DFT results

- Mo₃WS₈ in No. 44: r2SCAN+D3(BJ) lattice parameter a 3.169 Å, unit cell dimension b 24.67 Å, lattice constant c 5.490 Å, calculated density 5.633 g/cm3, average nearest-neighbour interatomic distance 2.400 Å, shortest bond length from S to its first coordination sphere 2.397 Å
- Al₃PAsSb in No. 8: PET-OMat-S (machine-learned potential) lowest Γ-point phonon frequency excluding acoustic modes (imaginary reported as negative) 77.32 1/cm
- BeCe₂As₂Te in No. 187: DFT-PBEsol lattice parameter a 4.476 Å, lattice constant c 10.63 Å, calculated density 5.100 g/cm3, average nearest-neighbour interatomic distance 2.534 Å, shortest bond length from Be to its first coordination sphere 2.064 Å, longest center-to-vertex distance in the Be coordination polyhedron 2.064 Å
- B20 cobalt monosilicide in No. 198, -1% biaxial strain in the (001) plane: PET-OMat-S (machine-learned potential) lowest Γ-point phonon frequency excluding acoustic modes (imaginary reported as negative) 185.2 1/cm
- Li₄SiCO₆ in No. 5: WC (remark: doubtful: it relaxed to a cell whose proportions differ from the given one's by over 8%) E_form -2.06 eV per atom
- Pd in Fm-3m: DFT-PBE elastic stiffness c44 63.80 GPa [lab value: C44 = 71.7 GPa (single crystal)]
- Co₃Ag₃Sb₂ in No. 99: DFT-PBEsol calculated density 9.898 g/cm3, average nearest-neighbour interatomic distance 2.630 Å, lattice parameter a 3.956 Å, lattice constant c 7.976 Å, average Ag-site bond length (12 nearest neighbors) 2.913 Å
- Sn4ZrGe3 in P3m1: SevenNet-l3i5 (machine-learned potential) elastic stiffness c44 5.97 GPa
- Ti2Sn3O10 in Cmmm, +1.5% shear strain between [001] and [010]: DFT-PBE calculated minimum direct energy gap 1.651 eV
- CdMnTe2 in Cm, +2.25% shear strain between [100] and [010]: rSCAN largest local spin magnetic moment μ_spin 4.213 μB
- Al3B5P8 in Pm: PBE+D3(BJ) average volume per atom 14.6 Å³/atom
- BaSrTiPbO₆ in No. 25, +2.4% biaxial strain in the (001) plane, other dimensions held: DFT (r2SCAN) calculated minimum direct energy gap 1.772 eV
- TaVC2 in P4/mmm, on the lattice of TaNbC2: PET-OMat-S (machine-learned potential) polycrystalline shear modulus in the Voigt-Reuss-Hill approximation 142.4 GPa, E_VRH 345.8 GPa, elastic stiffness c11 403.4 GPa, elastic stiffness c12 105.0 GPa, elastic stiffness c13 104.6 GPa, elastic stiffness c33 380.1 GPa
- ilmenite-type zinc metagermanate, at 4.5 GPa: PET-OMAD-S (machine-learned potential) average volume per atom 9.7 Å³/atom
- CdSeO4 in F-43m, at 1.5 GPa: SevenNet-l3i5 (machine-learned potential) average volume per atom 27.7 Å³/atom
- NbMoCN in No. 156, +2.4% biaxial strain in the (0001) plane, other dimensions held: DFT (r2SCAN) average DOS within approximately ±0.2 eV of the Fermi level 0.363 states/eV per atom